Simulation summary

compound & case & functional & remark & result \\
\hline
formation of [WO$_{2}$(C$_{3}$H$_{4}$O$_{3}$)(OH)(H$_{2}$O)]⁻ from [WO$_{3}$(OH)]⁻ and C$_{3}$H$_{6}$O$_{3}$ in water & ligand, in any protonation state: L-lactate & PBE0-D3(BJ)/SMD//B3LYP-D4 with 12 explicit outer waters & not checked against measurements, and ωB97M-V/SMD's mean absolute error on binding constants is 2.5 log units & log10 of the equilibrium constant at 25 °C 6.5 \\
binding of C$_{7}$H$_{6}$O$_{3}$ to aqueous [TaO(OH)$_{4}$(H$_{2}$O)]⁻, giving [TaO(C$_{7}$H$_{4}$O$_{3}$)(OH)$_{2}$(H$_{2}$O)]⁻ with release of 2 H$_{2}$O & ligand, in any protonation state: salicylate & ωB97M-V/SMD//B3LYP-D4 with 12 explicit outer waters plus a DLPNO-CCSD(T) correction found without them & not checked against measurements, and ωB97M-V/SMD's mean absolute error on binding constants is 2.5 log units & log10 of the equilibrium constant at 25 °C 11.6 \\
reaction of [Zr(OH)$_{4}$(H$_{2}$O)$_{2}$] with C$_{4}$H$_{6}$O$_{5}$ in water to give [Zr(C$_{4}$H$_{4}$O$_{5}$)(OH)$_{2}$(H$_{2}$O)$_{2}$] and 2 H$_{2}$O & ligand, in any protonation state: L-malate & DLPNO-CCSD(T)/CBS//B3LYP-D4 plus ωB97M-V/SMD solvation with no outer waters & not checked against measurements, and ωB97M-V/SMD's mean absolute error on binding constants is 9.3 log units & log10 of the equilibrium constant at 25 °C 10.6 \\
reaction of [Pt(OH)$_{4}$(H$_{2}$O)$_{2}$] with C$_{2}$H$_{2}$O$_{4}$ in water to give [Pt(C$_{2}$O$_{4}$)(OH)$_{2}$(H$_{2}$O)$_{2}$] and 2 H$_{2}$O & ligand, in any protonation state: oxalate & r²SCAN-D4/SMD//B3LYP-D4 with 12 explicit outer waters & not checked against measurements, and ωB97M-V/SMD's mean absolute error on binding constants is 2.5 log units & log10 of the equilibrium constant at 25 °C 7.1 \\
reaction [Ge(OH)$_{6}$]²⁻ + C$_{6}$H$_{6}$O$_{3}$ ⇌ [Ge(C$_{6}$H$_{5}$O$_{3}$)(OH)$_{5}$]²⁻ + H$_{2}$O in aqueous solution & ligand, in any protonation state: maltolate & LC-ωPBE-D3(BJ)/SMD//B3LYP-D4 with no outer waters & not checked against measurements, and ωB97M-V/SMD's mean absolute error on binding constants is 9.3 log units & log10 of the equilibrium constant at 25 °C 1.4 \\
formation of [WO$_{2}$(C$_{2}$H$_{2}$O$_{3}$)(OH)(H$_{2}$O)]⁻ from [WO$_{3}$(OH)]⁻ and C$_{2}$H$_{4}$O$_{3}$ in water & ligand, in any protonation state: glycolate & ωB97M-V/SMD//B3LYP-D4 with 12 explicit outer waters & not checked against measurements, and ωB97M-V/SMD's mean absolute error on binding constants is 2.5 log units & log10 of the equilibrium constant at 25 °C 7.8; standard Gibbs energy of reaction at 25 °C -44.3 kJ/mol \\
binding of C$_{2}$H$_{6}$O$_{2}$ to aqueous [TaO(OH)$_{4}$(H$_{2}$O)]⁻, giving [Ta(C$_{2}$H$_{4}$O$_{2}$)(OH)$_{4}$]⁻ with release of 2 H$_{2}$O & ligand, in any protonation state: ethylene glycol & ωB97M-V/SMD//B3LYP-D4 with 12 explicit outer waters & not checked against measurements, and ωB97M-V/SMD's mean absolute error on binding constants is 2.5 log units & log10 of the equilibrium constant at 25 °C 4.8; standard Gibbs energy of reaction at 25 °C -27.5 kJ/mol \\
aqueous ligand substitution [TaOF$_{2}$(OH)$_{2}$(H$_{2}$O)]⁻ + HF → [TaOF$_{3}$(OH)(H$_{2}$O)]⁻ + H$_{2}$O & - & r²SCAN-D4/SMD//B3LYP-D4 with no outer waters & not checked against measurements, and ωB97M-V/SMD's mean absolute error on binding constants is 9.3 log units & log10 of the equilibrium constant at 25 °C 10.4 \\